Calculated properties

W(110)-(2×1)-O (θ = 1/2, 3-fold hollow sites), C atom (in CH3; bonded to 3 H, and to 3 W of the surface) of the adsorbed product of the step InMe3 → InMe2* + Me*, coverage 0.88 per nm²; r2SCAN ΔSCF on r2SCAN+rVV10 geometries (remark: its lab check passed, but had no case like this; the product may have lower forms); core-level C 1s binding energy (from the Fermi level, calibrated to one measured line): 283.93 eV
OC(O)CC(O)O(ads) → OC(O)CCO(ads) + O(ads) on the Ir(100) surface; harmonic transition-state theory on RPBE//rev-vdW-DF2 (remark: the saddle has no imaginary mode on a rigid slab); log10 of the forward rate constant in s⁻¹ (200 °C): 6.3; log10 of the forward rate constant in s⁻¹ (300 °C): 7.6; log10 of the forward rate constant in s⁻¹ (400 °C): 8.6; log10 of the backward rate constant in s⁻¹ (300 °C, per site at unit coverages): 8.9
Si2CN4 (silicon carbodiimide nitride) (Aea2, orthorhombic), Sn dopant on a C site (Sn(C)); r2SCAN with HSE06 band edges (remark: a further charge may be stable); highest stable charge: 2 e; lowest stable charge: -2 e
GaN (gallium nitride), vacancy–S defect pair (Va(N)–S(N)), net spin 0 μB at charge +2 and 1 μB at charge +1; DD-r2SCAN (remark: the pair isn't bound at some charges; such values missed their lab check); vertical emission energy if radiative (electron capture at charge +2): 0.36 eV; vertical photoionization energy (electron release from charge +1): 1.90 eV; vertical emission energy if radiative (hole capture at charge +1): 1.79 eV; vertical photoionization energy (hole release from charge +2): 3.33 eV
gaseous Mo(NtBu)F, name: (tert-butylimido)fluoromolybdenum; G0W0@ωB97X-D3(BJ)//ωB97X-D3(BJ) (remark: not checked against measurements); binding energy of occupied level 19 (counted from the highest, with levels of like energy grouped): 27.0 eV; binding energy of occupied level 20 (counted from the highest, with levels of like energy grouped): 34.2 eV
wurtzite AlN (P63mc), Be on Al's site next to interstitial H, charge -1, spin 1/2, about Cs symmetry, nucleus: Al with 4 N at 1.87 to 1.90 Å, 4.0 Å from the atom with the most spin; PBEsol on HSE06 geometries (remark: this charge is never the stable one; the isotropic part lacks core polarization); isotropic ²⁷Al hyperfine coupling a: 27.1 MHz; axial ²⁷Al hyperfine coupling b (A∥ = a + 2b): 2.42 MHz
first intermediate in the aqueous cleavage of the Si-Si bond of SiHF2-SiH3 (a cluster model of silicon) by HF2⁻ with NH4⁺, 3 further explicit waters, etchant at 1 mol/L, its parts already together, associative path; at this point: adduct; B3LYP-D4/C-PCM; Si-Si distance (bond to the leaving group): 2.352 Å
GaAs (gallium arsenide) (F-43m, cubic), ordered Sb-for-As substitution (1 per 8 As sites), neutral Ga8As7Sb cell of symmetry F-43m, in tension along [111], other stresses relaxed; HSE06 on r2SCAN geometries (remark: on a coarse k-mesh that may miss the band edges); band gap (from the highest filled to the lowest empty level, so zero if the guest adds carriers, at r2SCAN's highest stress): 0.00 eV
the reaction C2H6* → 2 CH3* on Al/Cu-terminated θ-CuAl2(101); rev-vdW-DF2 (remark: this method missed its lab check); activation barrier from the adsorbed reactant: 2.43 eV; energy of the transition state relative to the gas-phase reactant: 2.22 eV
gas-phase ligand exchange Rh(Me-amd)(CO)2 + SiH3N(CH3)2 → Rh(N(CH3)2)(CO)2 + SiH3N(C(CH3)(NCH3))(CH3), Me-amd: N,N'-dimethylacetamidinate; ωB97X-D3(BJ); transition-state entropy at 298 K and 1 bar (relative to the separated reactants, singlet path, step 1 of 2): -213.3 J/(mol K); zero-point contribution to the transition-state enthalpy (relative to the separated reactants, singlet path, step 1 of 2): 7.5 kJ/mol
hexagonal lanthanum oxide (P-3m1, trigonal), Co dopant on a La site (Co(La)), charge +2, spin 3, about Cs symmetry, nucleus: La with 7 O at 2.32 to 2.69 Å, 5.98 Å from the atom with the most spin; r2SCAN on HSE06 geometries (remark: hardly checked against measurements for such a metal; a lower, rearranged state exists; the isotropic part lacks core polarization); isotropic ¹³⁹La hyperfine coupling a: 0.75 MHz; axial ¹³⁹La hyperfine coupling b (A∥ = a + 2b): 5.13 MHz
Pd₁ on bare wurtzite ZnO(10-10); r2SCAN+rVV10 (remark: this method missed its lab check on barriers); hopping diffusion barrier in the easiest direction: 0.312 eV; hopping diffusion barrier in the second easiest direction: 0.556 eV